Computed values

compound	space group	experiment	method	remark	result
monoclinic cobalt(II) niobate	C2/m, #12	CoNb2O6 (Pbcn): density 5.56 g/cm³	HSE06 hybrid DFT	-	density 5.123 g/cm³; mean distance to the nearest neighbour 1.860 Å; lattice constant a 9.818 Å; lattice constant b 3.750 Å; lattice constant c 6.614 Å; β of the conventional cell 114.9 °
Ru3AgCu4	Cm	-	HSE06 hybrid DFT	doubtful: it includes the strain energy of another functional's geometry	formation energy 0.33 eV/atom